rev-vdW-DF2 gives an ordered monolayer of the phosphonic acid C10H6F17O3P (R-PO(OH)2 → RPO3H* + H*, R = 1H,1H,2H,2H-perfluorodecyl, H* on a surface anion) on unpassivated (110) face of rutile-structured GeO2 (2.24 molecules per nm², 2 per cell) (remark: this kind of calculation missed its lab check; sensitive to the slab's thickness; protons moved, so the layer isn't quite the equation's product) a monolayer thickness (top atom of the uncoated surface to top atom of the molecules, excluding H) of 10.7 Å. rev-vdW-DF2 predicts that an ordered monolayer of the silanetriol C11H27NO3Si (O-H* + R-Si(OH)3 → O-Si(OH)2R* + H2O, R = 11-aminoundecyl) on surface-hydroxylated alpha-Al2O3(0001) with bridged OH groups at an areal density of 15.3 nm⁻² (3.41 molecules per nm², 2 per cell) (remark: this kind of calculation missed its lab check; the silanes aren't cross-linked) has a monolayer thickness (top atom of the uncoated surface to top atom of the molecules, excluding H) of 12.4 Å. rev-vdW-DF2 predicts that an ordered monolayer of the thiol C6H6S (R-SH → RS* + ½ H2, R = phenyl) on bare Ir(111) (4.49 molecules per nm², 2 per cell) (remark: this kind of calculation missed its lab check) has a monolayer thickness (top atom of the uncoated surface to top atom of the molecules, excluding H) of 5.7 Å. rev-vdW-DF2 predicts that an ordered monolayer of the sulfonic acid C4H10O3S (R-SO3H → RSO3* + H*, R = butyl, H* on a surface anion) on bare RuO2(110) (3.4 molecules per nm², 2 per cell) (remark: this kind of calculation missed its lab check; r2SCAN+rVV10's magnetism here may be an artefact; without spin, though the layer may be magnetic) has a monolayer thickness (top atom of the uncoated surface to top atom of the molecules, excluding H) of 5.6 Å. rev-vdW-DF2 predicts that an ordered monolayer of the alcohol C10H5F17O (R-OH → RO* + H*, R = 1H,1H,2H,2H-perfluorodecyl, H* on a surface anion) on unpassivated (110) face of rutile-structured TiO2 (2.61 molecules per nm², 1 per cell) (remark: this kind of calculation missed its lab check; sensitive to the slab's thickness) has a monolayer thickness (top atom of the uncoated surface to top atom of the molecules, excluding H) of 10.2 Å. rev-vdW-DF2 gives an ordered monolayer of the carboxylic acid C7HF5O2 (R-COOH → RCOO* + H*, R = pentafluorophenyl, H* on a surface anion) on clean wurtzite ZnO(10-10) slab (2.98 molecules per nm², 1 per cell) (remark: this kind of calculation missed its lab check) a monolayer thickness (top atom of the uncoated surface to top atom of the molecules, excluding H) of 6.4 Å. rev-vdW-DF2 predicts that an ordered monolayer of the phosphonic acid C4H11O3P (R-PO(OH)2 → RPO3* + H2, R = butyl) on bare Pt(111) substrate (3.75 molecules per nm², 1 per cell) (remark: this kind of calculation missed its lab check) has a monolayer thickness (top atom of the uncoated surface to top atom of the molecules, excluding H) of 6.6 Å. rev-vdW-DF2 gives an ordered monolayer of the sulfonic acid C18H38O3S (R-SO3H → RSO3* + ½ H2, R = octadecyl) on unmodified TiN (100) surface (4.48 molecules per nm², 2 per cell) (remark: this kind of calculation missed its lab check) a monolayer thickness (top atom of the uncoated surface to top atom of the molecules, excluding H) of 20.8 Å. rev-vdW-DF2 predicts that an ordered monolayer of the carboxylic acid C8H8O2 (R-COOH → RCOO* + ½ H2, R = benzyl) on bare Ta(110) substrate (5.21 molecules per nm², 2 per cell) (remark: this kind of calculation missed its lab check; a carboxylate has bent over, and binds through its carbon too) has a monolayer thickness (top atom of the uncoated surface to top atom of the molecules, excluding H) of 7.1 Å. rev-vdW-DF2 predicts that an ordered monolayer of the thiol C12H26S (R-SH → RS* + ½ H2, R = dodecyl) on unmodified ZrN (100) surface (3.18 molecules per nm², 1 per cell) (remark: this kind of calculation missed its lab check) has a monolayer thickness (top atom of the uncoated surface to top atom of the molecules, excluding H) of 10.6 Å. rev-vdW-DF2 gives an ordered monolayer of the thiol C18H38S (R-SH → RS* + H*, R = octadecyl, H* on a surface anion) on bare tetragonal SrTiO3(001), TiO2-ended (4.95 molecules per nm², 3 per cell) (remark: this kind of calculation missed its lab check; protons moved, so the layer isn't quite the equation's product) a monolayer thickness (top atom of the uncoated surface to top atom of the molecules, excluding H) of 22.1 Å. rev-vdW-DF2 predicts that an ordered monolayer of the carboxylic acid C12H24O2 (R-COOH → RCOO* + ½ H2, R = undecyl) on bare NiAl(110) (4.33 molecules per nm², 1 per cell) (remark: this kind of calculation missed its lab check) has a monolayer thickness (top atom of the uncoated surface to top atom of the molecules, excluding H) of 13.9 Å. rev-vdW-DF2 gives an ordered monolayer of the phosphonic acid C8H19O3P (R-PO(OH)2 → RPO3H* + ½ H2, R = octyl) on bare Al(111) substrate (4.84 molecules per nm², 1 per cell) (remark: this kind of calculation missed its lab check) a monolayer thickness (top atom of the uncoated surface to top atom of the molecules, excluding H) of 11.5 Å. rev-vdW-DF2 predicts that an ordered monolayer of the carboxylic acid C19H38O2 (R-COOH → RCOO* + ½ H2, R = octadecyl) on bare Cu(110) substrate (5.58 molecules per nm², 1 per cell) (remark: this kind of calculation missed its lab check) has a monolayer thickness (top atom of the uncoated surface to top atom of the molecules, excluding H) of 24.1 Å. rev-vdW-DF2 gives an ordered monolayer of the phosphonic acid C12H27O3P (R-PO(OH)2 → RPO3H* + H*, R = dodecyl, H* on a surface anion) on bare hexagonal La2O3(0001) (4.99 molecules per nm², 2 per cell) (remark: this kind of calculation missed its lab check; protons moved, so the layer isn't quite the equation's product; includes a rearrangement of the surface) a monolayer thickness (top atom of the uncoated surface to top atom of the molecules, excluding H) of 17.4 Å. rev-vdW-DF2 gives an ordered monolayer of the phosphonic acid C7H9O3P (R-PO(OH)2 → RPO3H* + ½ H2, R = benzyl) on bare Mo(110) substrate (4.77 molecules per nm², 2 per cell) (remark: this kind of calculation missed its lab check) a monolayer thickness (top atom of the uncoated surface to top atom of the molecules, excluding H) of 8.0 Å. rev-vdW-DF2 predicts that an ordered monolayer of the thiol C11H22S (R-SH → RS* + H*, R = undec-10-enyl, H* on a surface anion) on bare rutile SnO2(110) (3.11 molecules per nm², 2 per cell) (remark: this kind of calculation missed its lab check; sensitive to the slab's thickness) has a monolayer thickness (top atom of the uncoated surface to top atom of the molecules, excluding H) of 8.9 Å. rev-vdW-DF2 gives an ordered monolayer of the carboxylic acid C9H18O2 (R-COOH → RCOO* + ½ H2, R = octyl) on bare WC(0001), ending in W (5.47 molecules per nm², 2 per cell) (remark: this kind of calculation missed its lab check) a monolayer thickness (top atom of the uncoated surface to top atom of the molecules, excluding H) of 11.6 Å. rev-vdW-DF2 predicts that an ordered monolayer of the carboxylic acid C7H5F9O2 (R-COOH → RCOO* + ½ H2, R = 1H,1H,2H,2H-perfluorohexyl) on bare Au(111) substrate (2.29 molecules per nm², 1 per cell) (remark: this kind of calculation missed its lab check; without the herringbone reconstruction) has a monolayer thickness (top atom of the uncoated surface to top atom of the molecules, excluding H) of 7.2 Å. rev-vdW-DF2 predicts that an ordered monolayer of the phosphonic acid C6H7O3P (R-PO(OH)2 → RPO3H* + ½ H2, R = phenyl) on bare Pd(111) substrate (5.09 molecules per nm², 2 per cell) (remark: this kind of calculation missed its lab check; r2SCAN+rVV10's magnetism here may be an artefact; without spin, though the layer may be magnetic) has a monolayer thickness (top atom of the uncoated surface to top atom of the molecules, excluding H) of 7.3 Å. rev-vdW-DF2 predicts that an ordered monolayer of the phosphonic acid C12H24F3O3P (R-PO(OH)2 → RPO3H* + ½ H2, R = 12,12,12-trifluorododecyl) on unmodified RuAl (110) surface (3.19 molecules per nm², 2 per cell) (remark: this kind of calculation missed its lab check; r2SCAN+rVV10's magnetism here may be an artefact) has a monolayer thickness (top atom of the uncoated surface to top atom of the molecules, excluding H) of 13.0 Å. rev-vdW-DF2 predicts that an ordered monolayer of the thiol C7H8S (R-SH → RS* + H*, R = benzyl, H* on a surface anion) on unmodified AlN (10-10) surface (2.59 molecules per nm², 2 per cell) (remark: this kind of calculation missed its lab check) has a monolayer thickness (top atom of the uncoated surface to top atom of the molecules, excluding H) of 4.5 Å.